formula, space group, case, method, remark, result
4H-SiC, -, "complex formed by a substitutional magnesium impurity at the silicon site and hydrogen in an interstitial position, 4H polytype, charge 0, spin 1/2, on the quasi-cubic site of Si, about C1 symmetry, nucleus: H with 1 C at 1.08 Å and 1 Mg at 1.75 Å, part of the defect, 3.04 Å from the atom with the most spin", r2SCAN on HSE06 geometries, -, isotropic component of the ¹H hyperfine tensor -0.13 MHz; ¹H dipolar hyperfine coupling T (A∥ = a_iso + 2T) 1.43 MHz; integrated spin magnetization in the atom's Voronoi volume 0.004 electrons
alpha-Al2O3, R-3c, "vacancy of O next to interstitial H, charge 0, spin 1/2, about C1 symmetry, nucleus: H with 2 Al at 1.65 to 1.81 Å, part of the defect, 2.26 Å from the atom with the most spin", r2SCAN on HSE06 geometries, this charge is never the stable one, isotropic component of the ¹H hyperfine tensor 55.2 MHz; ¹H dipolar hyperfine coupling T (A∥ = a_iso + 2T) 21.2 MHz; integrated spin magnetization in the atom's Voronoi volume 0.226 electrons
sinoite (Si₂N₂O), -, "complex formed by antisite nitrogen on the oxygen sublattice and hydrogen in an interstitial position, charge -1, spin 1/2, about Cs symmetry, nucleus: H with 1 N at 1.03 Å, part of the defect, 2.42 Å from the atom with the most spin", DD-PBE0 on HSE06 geometries, this charge is never the stable one, isotropic component of the ¹H hyperfine tensor 154 MHz; ¹H dipolar hyperfine coupling T (A∥ = a_iso + 2T) 0.92 MHz; integrated spin magnetization in the atom's Voronoi volume 0.084 electrons
rutile TiO₂, -, "complex formed by hydrogen in an interstitial position and hydrogen in an interstitial position, charge 0, spin 1, about C1 symmetry, nucleus: H with 1 O at 0.98 Å and 1 Ti at 2.38 Å, part of the defect, 4.92 Å from the atom with the most spin", DFT-HSE06, -, isotropic component of the ¹H hyperfine tensor -0.01 MHz; ¹H dipolar hyperfine coupling T (A∥ = a_iso + 2T) 1.28 MHz; integrated spin magnetization in the atom's Voronoi volume 0.001 electrons
zircon-type HfSiO₄, -, "hydrogen in an interstitial position, charge 0, spin 1/2, about C2 symmetry, nucleus: H with 2 Si at 1.91 Å and 4 O at 1.92 to 2.04 Å, part of the defect and with the most spin", DFT-HSE06, this charge is never the stable one, isotropic component of the ¹H hyperfine tensor 1236 MHz; ¹H dipolar hyperfine coupling T (A∥ = a_iso + 2T) -6.01 MHz; integrated spin magnetization in the atom's Voronoi volume 0.594 electrons; s-projected spin magnetization within the atom's PAW sphere 0.322 electrons; integrated p spin density inside the atomic PAW sphere 0.002 electrons
monoclinic HfO₂, "P2₁/c, No. 14", "complex formed by a substitutional nitrogen impurity at the oxygen site and hydrogen in an interstitial position, charge -1, spin 1/2, on the O site with 3 Hf at a mean 2.08 Å, about C1 symmetry, nucleus: H with 1 N at 1.03 Å and 2 Hf at 2.39 to 2.48 Å, part of the defect, 2.39 Å from the atom with the most spin", r2SCAN on HSE06 geometries, this charge is never the stable one, isotropic component of the ¹H hyperfine tensor 6.48 MHz; ¹H dipolar hyperfine coupling T (A∥ = a_iso + 2T) 1.66 MHz; integrated spin magnetization in the atom's Voronoi volume 0.010 electrons
hexagonal La2O3, P-3m1, "interstitial H, charge 0, spin 1/2, about D3d symmetry, nucleus: H with 6 O at 2.47 Å and 6 La at 2.74 to 2.75 Å, part of the defect and with the most spin", DD-PBE0 on HSE06 geometries, this charge is never the stable one, isotropic component of the ¹H hyperfine tensor 1145 MHz; ¹H dipolar hyperfine coupling T (A∥ = a_iso + 2T) 2.40 MHz; integrated spin magnetization in the atom's Voronoi volume 0.646 electrons
h-BN, P63/mmc, "interstitial H next to interstitial H, at the measured lattice, charge +1, spin 1/2, about Cs symmetry, nucleus: H with 1 N at 1.03 Å, part of the defect, 3.1 Å from the atom with the most spin", PBEsol on HSE06 geometries, this charge is never the stable one, isotropic component of the ¹H hyperfine tensor 21.4 MHz; ¹H dipolar hyperfine coupling T (A∥ = a_iso + 2T) 1.82 MHz; integrated spin magnetization in the atom's Voronoi volume 0.013 electrons